Simulation summary

ordered Bi2Se1.5S1.5 (space group P2/m) by vdW-DF-C09 -> enthalpy of formation -0.48 eV/atom
rutile VO2 (space group P42/mnm), (100) surface, 9.1 Å film by PBEsol -> average distance from each atom to its closest neighbor 1.827 angstrom, separation of the film's two opposite outermost atomic planes 8.759 angstrom, min. internuclear distance 1.746 angstrom
Cd2AsCl(11-20) (space group P3m1), 8.9 Å film by revPBE+D3(BJ) (remark: doubtful: it includes the strain energy of another functional's geometry) -> specific surface energy 0.37 J m-2
SnGe2SeTe2 (space group P3m1), phosphorus substitutional on selenium, 1 in 4 by LDA (remark: doubtful: it includes the strain energy of another functional's geometry) -> substitution energy E_sub 0.82 eV
V3Bi3N8 (space group Pm), tin substitutional on vanadium (site 3 of 3), 1 in 6 by PBE -> substitution energy E_sub 3.98 eV
AsP, (11-20)-oriented film, about 9 Å thick by PBEsol -> unit cell dimension a 3.828 angstrom, unit-cell edge length b 5.279 angstrom, average distance from each atom to its closest neighbor 2.304 angstrom, thickness d from the bottommost to the topmost atom 7.105 angstrom
NbLaBa2O6(010) (space group C2/m), 9.1 Å film by PBE -> calculated band gap E_g 2.28 eV
rock-salt ScN(001) (space group Fm-3m), 9.0 Å film by PBE -> electron affinity χ 3.44 eV
Ge2Sc2Te5 (space group P-3m1), neutral germanium antisite on the tellurium site (next to 3 Sc), 36-atom cell, from the pure elements by rev-vdW-DF2 -> ΔE_f 3.09 eV
VTi2HfO8 (space group Cm) by WC (remark: doubtful: it includes the strain energy of another functional's geometry) -> enthalpy of formation -2.97 eV/atom
Ta2AgLiTe6 (space group C2/m), neutral tellurium monovacancy (next to 2 Li, 3 Ta and 7 Te), 30-atom cell, from the pure elements by r2SCAN (remark: doubtful: it includes the strain energy of another functional's geometry) -> ΔE_f 1.50 eV
Au2SrAs2 (space group P4/nmm) by PBEsol -> mean atomic volume 21.6 A^3/atom